Within DFT-r2SCAN, a neutral Si-site vacancy in V5Ga2Si in Fmmm (32-atom cell) is found to have a density of states within about 0.4 eV of the Fermi level of 0.646 states/eV per atom. A Cu-for-Mo substitution in MoAl5 in R-3c (1 in 8) was studied in DFT-HSE06, where its density of states within about 0.4 eV of the Fermi level equals 0.245 states/eV per atom. A Ca-for-Ba substitution in BaIrGe in P213 (1 in 8) was studied in DFT (LDA), where its density of states within about 0.4 eV of the Fermi level equals 0.557 states/eV per atom. A neutral Ni-site vacancy in HfNi2B2 in I4/mmm (25-atom cell) was studied in DFT-HSE06, where its density of states within about 0.4 eV of the Fermi level equals 0.344 states/eV per atom. Within SOGGA, Ca2MgAg3 in P-3m1 is found to have a density of states within about 0.4 eV of the Fermi level of 0.526 states/eV per atom. Within DFT-PBEsol, a Na-for-Zr substitution (next to 8 In and 4 Zr) in Zr4AuIn3 in P4/mmm (1 in 16) is found to have a density of states within about 0.4 eV of the Fermi level of 0.669 states/eV per atom. Within rev-vdW-DF2, a Mg-for-La substitution in rhombohedral perovskite LaCuO3 (1 in 8) is found to have a density of states within about 0.4 eV of the Fermi level of 0.251 states/eV per atom. A neutral S-on-Mo antisite defect (next to 4 S and 2 Se) in Nb2Mo3S7Se3 in Cm (45-atom cell) was studied in rVV10, where its density of states within about 0.4 eV of the Fermi level equals 0.401 states/eV per atom.